First-principles data

crystal  space group  case  method  remark  result
WCoPt₂  I4/mmm  spins alternating (110) planes  SOGGA11  doubtful: the average over energy may be far from the value at the Fermi level itself, and can even change the other way  near-Fermi-level density of states (DOS, window half-width ≈ 0.4 eV) 1.081 states/eV per atom
ScIn2Te4  R-3m  -  r2SCAN+D3(BJ)  -  calculated density 5.475 g/cm^3; average distance from each atom to its closest neighbor 2.856 Å; cell length a 4.327 Å; lattice constant c 44.06 Å; average first-shell bond length around the Te site 2.886 Å
Mg₃Al₂O₆  R3m  -  HSE06  -  CBM effective mass 0.37 m0
Os4FeGa5  P4/mmm  +0.8% biaxial strain in the (110) plane  PET-OMat-S (machine-learned potential)  -  V/N 14.1 Å^3/atom
La₄ScSbSe₂  P2/m  -  PBEsol  -  bulk elastic modulus 53 GPa
Pr₂ZnSi  P4/mmm  -  PBEsol+SOC  -  max. atomic spin moment m_s 1.915 μB; highest atom-resolved orbital moment m_L in absolute value 1.506 μB
Li₃GaH₆  C2/m  -  HSE06  -  calculated band gap E_g 2.02 eV
RbCaRhF₆  F4̄3m  -  WC  doubtful  directional harmonic mean hole mass ⟨1/m_h*⟩⁻¹ 4.813 m0
TaRuW2Mo2  I4/mmm  -  PET-OMat-S (machine-learned potential)  -  stiffness matrix element C44 101.2 GPa; VRH Poisson's ratio 0.331; longitudinal sound speed in the polycrystalline material 5.107 km s⁻¹; S-wave velocity of the polycrystalline material 2.569 km s⁻¹; elastic Debye temperature θ_D 340.2 K
WTiMo₂Te₈  Imm2  +1.2% uniaxial strain along [010]  r2SCAN+rVV10  -  near-Fermi-level density of states (DOS, window half-width ≈ 0.4 eV) 0.410 states/eV per atom; strain energy 0.258 meV/atom; uniaxial stress (+ tensile, − compressive) 0.406 GPa
Pd₆CoAl₂  Fmmm  -  rMS-RPBEl  -  total magnetic moment per atom 0.29 Bohr magnetons per atom
Pt₆CoSi₇  P4/mmm  -  r2SCAN  -  formation energy from the elements -0.14 eV/atom
ThZrTiO₆  Cm  -  DD-RSH-CAM+SOC  -  calculated band gap E_g 6.37 eV
CeRu2Sb2  I4/mmm  -  PBEsol  -  V/N 20.8 Å^3/atom
MgSc2HfO6  R3  -  PBEsol  without LO-TO splitting  top zone-centre optical mode 669 cm-1
PtNi₃Ge₄  Pm  +4.5% uniaxial strain along [010], other dimensions held  r2SCAN  -  average distance from each atom to its closest neighbor 2.389 Å; minimum distance from Pt to its nearest neighbors 2.450 Å; maximum distance from Pt to its first-shell neighbors 2.977 Å